Simulation summary

[HSE06 on r2SCAN geometries] rearranged form of bare monoclinic HfO2(001), then modified (O replaced by 2 F: 8.5 per nm²), recoil ejection of F from the surface, kick along the outward normal to the F atom, which has 3 F-Hf bonds to the surface and lies 2.54 Å below the highest atom, 1.06 nm² cell at 0 K (remark: not checked against measurements): energy required to fully detach neutral F without re-optimisation of any atomic positions = 7.17 eV